When an O atom (bonded to 2 In and 3 Zn; 3.10 Å from the defect) at an O vacancy (charge 0; the missing O was bonded to 2 In and 2 Zn; nearest metals Zn at 1.5 Å, Zn at 1.6 Å, In at 2.3 Å, In at 2.6 Å and Zn at 2.9 Å) in amorphous indium-zinc oxide (1:2 In:Zn) is calculated with r²SCAN (remark: such values missed their lab check; a learned potential made the glass; the sign means little, as η is near 1), the ¹⁷O NMR quadrupolar coupling parameter C_Q is -1.79 MHz and the quadrupolar asymmetry parameter ηQ is 0.94.